DFT results

Within r²SCAN+rVV10, orthorhombic MgZnO2 (Pna21) is found to have a calculated band gap of 2.68 eV. Experiment gives Mg0.5Zn0.5O (alloy) a band gap of 4.5 eV (film, metastable solid solution). orthorhombic Ra3SiO(120) surface (Pnma) was studied in r²SCAN+rVV10, where its surface energy equals 0.62 J/m². Within r²SCAN+rVV10, tetragonal Ta2ReP (I-42m) is found to have a bulk modulus of 270 GPa. monoclinic LiGdAg3Ir3(SO4)8(100) surface (C2) was studied in r²SCAN, where its surface energy equals 0.65 J/m².